{"compound": "KNaBeI₄", "space_group": "P2₁/m", "method": "r²SCAN+rVV10", "⟨V_Bader⟩(K) [Å^3]": 23.1, "⟨V_Bader⟩(Na) [Å^3]": 10.9, "⟨V_Bader⟩(Be) [Å^3]": 2.6, "⟨V_Bader⟩(I) [Å^3]": 53.0}